Computed values

* H/Si(100)-(2×1) at 1 ML coverage (one H on each dimerized Si), band of the bend of SiH bonded to three Si (8 modes per cell) at the reacting site before the step Si-H* + RuCp2 → Si-Ru(C5H5)* + CpH, 1.2 nm² cell: rev-vdW-DF2 harmonic wavenumber (intensity-weighted mean) 590 cm-1
* hydroxylated (101) face of α-cristobalite SiO$_{2}$ with 4.9 OH nm⁻² present as single silanols, band of the bend of OH bonded to Si (2 modes per cell) at the reacting site after the step O-MoCl4* + H2O → O-MoCl3(OH)* + HCl (earlier: MoCl5 binds at O-H and loses Cl as HCl), 1.6 nm² cell: rev-vdW-DF2 (remark: such values missed their lab check in r2SCAN+rVV10; the product may have lower forms) harmonic wavenumber (intensity-weighted mean) 982 cm-1
* (10$\bar{1}$0)-oriented β-Si$_{3}$N$_{4}$ with 4.5 NH$_{2}$ and 4.5 NH surface species per nm², band of the Si-N stretch of NH2 bonded to Si (mixed with the motion of the slab's own bonds; 3 modes per cell), 1.3 nm² cell: r2SCAN+rVV10 (remark: such values missed their lab check in r2SCAN+rVV10) harmonic wavenumber (intensity-weighted mean) 866 cm-1, harmonic wavenumber with D in place of H 835 cm-1